Calculated properties

r²SCAN gives the (010) face of orthorhombic Ge2 Ni1 Pt1 (Pmc21) (12.1-Å-thick slab) a work function of 4.76 eV.
PBEsol gives the (11-20) face of trigonal Co2 Ni1 Si6 (P-3m1) (5.7-Å-thick slab) a work function of 4.92 eV.
PBEsol gives the (110) surface of WMoSi4 (P4/mmm) (9.0 Å film) a work function of 4.38 eV.
r²SCAN predicts that a Li atom occupying a Mg lattice site (Li_Mg) in a sheet of H2 Mg1 O2 (on 1 of 7 sublattice sites) has a work function of 4.65 eV.